DFT results

* Li4ZrS3O (Cmc21), on the lattice of Li4GeS3O: GGA-PBE mean distance to the closest neighbouring atom 2.107 angstrom, average Zr-site bond length (first coordination sphere) 1.964 angstrom